crystal	case	functional	remark	result
gaseous MnBr(CO)3	name: bromotricarbonylmanganese	PBE0-D3(BJ)//ωB97X-D3(BJ)	not checked against measurements	adiabatic IE 7.15 eV; vertical electron affinity (VEA) 1.91 eV; adiabatic electron affinity EA_ad 2.22 eV; anion vertical detachment energy 2.50 eV
gaseous Mo(EtCp)2H	name: bis(ethylcyclopentadienyl)hydridomolybdenum	PBE0-D3(BJ)//ωB97X-D3(BJ)	not checked against measurements; a ground state's spin is unsure	adiabatic IE 5.76 eV
gaseous O3	name: ozone	ωB97M-V//ωB97X-D3(BJ)	not checked against measurements; spin-contaminated; DFT may falsely share the charge between the ion's pieces	adiabatic ionization energy (the cation is much stretched) 12.20 eV
gaseous BCl2(NH2)	name: aminodichloroborane	ωB97M-V//ωB97X-D3(BJ)	not checked against measurements	adiabatic IE 10.58 eV